[DFT (LDA)] wurtzite-structure GaN containing 4.17 at.% zinc and 4.17 at.% zirconium relative to total cations, stress-free, one quasi-random Ga44Zn2Zr2N48 cell, lowest unconstrained path found for polarization reversal in 48 formula units (remark: not checked against measurements): energy barrier for polarization reversal = 116.9 meV per formula unit
[a collision-limit estimate on ωB97M-V//PBE0-D3(BJ)] gas-phase reaction Zr(NMe2)3(Me-amd) → Zr(NMe2)2(Me-amd) + NMe2, Me-amd: N,N'-dimethylacetamidinato (remark: not checked against measurements): log₁₀ of the upper-bound high-pressure-limit rate coefficient in s⁻¹ at 200 °C = -18.7, log₁₀ of the upper-bound high-pressure-limit rate coefficient in s⁻¹ at 300 °C = -11.9, log₁₀ of the upper-bound high-pressure-limit rate coefficient in s⁻¹ at 400 °C = -7.2
[ωB97M-V/SMD//B3LYP-D4 with 12 explicit outer waters] dissociation of [Cu(C2H7NO)(H2O)]⁺ into [Cu(C2H7NO)(OH)] and H⁺ in aqueous solution, ligand, in any protonation state: ethanolamine (remark: this method missed its lab check; the method's mean absolute error on like measurements is 1.6 log units): acidity constant pK_a at 25 °C = 6.3, standard Gibbs free energy of reaction at 25 °C = 35.7 kJ mol⁻¹
[HSE06-D3(BJ)//r²SCAN+rVV10 with a ωB97M-V cluster correction] (111)-oriented silicon in which every top surface atom carries one H atom, etch step (*Si)3SiH + F(g) → (*Si)3Si• + HF(g) (F• taking H), 1.15 nm² cell (remark: not checked against measurements): relative energy of the separated products (separated reactants = 0) = -2.40 eV, ΔE_rxn from isolated reactants to adsorbed products (before desorption) = -2.51 eV, desorption energy of the gas-phase product = 0.11 eV
[RPBE//PBE0-D3(BJ)] gas-phase reaction CH3N(CH3)CHO → CH3N(CH2)CHO + H (remark: not checked against measurements): molar enthalpy of reaction at 298 K = 359.2 kJ mol⁻¹
[PBEsol (partly with r²SCAN force constants) + T-matrix and Boltzmann transport] MgO in Fm-3m, Sc on Mg's site, charge +1, no free-carrier scattering, 1e20 defects/cm³ (remark: the same calculation in r2SCAN missed its lab check on dopants that give free carriers; the defect's scattering is probably a little low): lattice thermal conductivity (T = 300 K, boundary mean free path Λb = 20 nm) = 18.2 W/(m·K), lattice thermal conductivity (T = 300 K, boundary mean free path Λb = 100 nm) = 29.6 W/(m·K), lattice thermal conductivity (T = 300 K, boundary mean free path Λb = 1000 nm) = 40.0 W/(m·K)
[r²SCAN+rVV10] Mo(110)-(2×1) with 0.5 ML of O in threefold hollow sites, N atom (bonded to 2 C and Zr, and to Mo of the surface; one of 3 alike) of intact adsorbed ZrCp(NMe2)3, coverage 0.89 per nm² (remark: at best metastable, as a reacted form is lower): minimum N–C bond length = 1.46 angstrom, largest bonded N–C distance = 1.47 angstrom, d_N-Zr = 2.40 angstrom, N–Mo bond length to the surface = 2.41 angstrom, Δz above the uppermost heavy atom of the adsorbate-free surface = 1.3 angstrom
[r²SCAN+rVV10] wurtzite GaN with 4.17% B on the cation sublattice, (0001) film at -1% biaxial strain, one quasi-random Ga46B2N48 cell (remark: this method missed its lab check): high-frequency dielectric constant perpendicular to the c axis = 5.30, ε∞,∥ = 5.55
[DFT-PBEsol] wurtzite Al0.75Sc0.25N:Si with 6.25% cation-site substitution and 2.08% of cation sites vacant for charge compensation, (0001) film at -1% biaxial strain, one quasi-random Al32Sc12Si3N48 cell (remark: not checked against measurements): ε⊥^S (static, E ⊥ c) = 9.71, static dielectric constant along c at fixed strain = 12.62
[DFT-PBEsol] Rh2MoO6 in #136, r2SCAN structure (remark: it has a gap, or nearly one, in some functional, so may be no metal): vF (Fermi-surface average) = 1.55 ×10⁵ m/s
[scalar-relativistic r²SCAN] single gas-phase pair of neutral Sc and Te atoms, lowest electronic state found, relative to the separate atoms (remark: not checked against measurements): interaction energy at a separation of 2 Å = -0.504 eV, interaction energy at a separation of 2.2 Å = -2.953 eV
[RPBE] SiH4 adsorbed on the bare (110) facet of W, coverage 0.88 per nm², intact (remark: partly dissociated, with a bond stretched by over 18%; at best metastable, as a reacted form is lower in r2SCAN+rVV10): shortest bond from adsorbate Si to surface W = 2.53 angstrom
[ωB97X-D3(BJ)] encounter complex in the gas-phase protolytic reaction of RuF5 with N2H4 yielding Ru(NH2NH)F4 and HF, quartet (remark: spin-contaminated): r(H–F) for the bond made in the reaction = 1.44 angstrom, Mayer bond order (MBO) of the H–F bond created during the reaction = 0.22
[r²SCAN+rVV10] substrate-free HfO2 film with a thickness of 4 cation layers, cut parallel to the (111) plane of the polar Pca21 crystal, polar axis c, 1×2 cell, with 1 × (O²⁻ added on the positive face and O²⁻ taken off on the negative face) per 90 Å² cell (remark: not checked against measurements): mean cation–anion bond length in cation layer 1 (numbered from the positively polarized face) = 2.094 angstrom, mean cation–anion bond length in cation layer 2 (numbered from the positively polarized face) = 2.133 angstrom, mean cation–anion bond length in cation layer 3 (numbered from the positively polarized face) = 2.131 angstrom, mean cation–anion bond length in cation layer 4 (numbered from the positively polarized face) = 2.101 angstrom
[ωB97M-V//ωB97X-D3(BJ)] the gas-phase dissociation SnOI⁺ (rearranged) → SnO + I⁺ (remark: not checked against measurements): dissociation energy at 0 K = 3.49 eV
[PBEsol + a wind-force scattering model] silver (Ag) in #225, jump of one solute Ta atom into a neighboring Ag vacancy, 2.9 Å jump with fractional vector 0, 0.5, 0.5 (remark: the same calculation in r2SCAN missed its lab check; not relaxed in its magnetic state): electron-wind coefficient K = Z*_wind ρ for current along the jump (negative for a push along the electron flow) = -979 μΩ-cm